HSE06 on r2SCAN geometries predicts that a Ga atom (bonded to 4 O; 3.93 Å from the defect) at an O vacancy holding one H (charge -1; as H on metal; the missing O was bonded to 1 In, 1 Ga and 1 Zn; nearest metals Ga at 1.8 Å, Zn at 1.9 Å, In at 2.6 Å, Ga at 2.8 Å and Ga at 3.4 Å) in a-InGaZnO4 at a low density of 5.53 g/cm³ (remark: such values missed their lab check; a learned potential made the glass; metals trap two of the electrons, and in HSE06 such forms are almost never as stable as charge +1) has a nuclear quadrupole coupling constant C_Q of ⁷¹Ga of 18.4 MHz.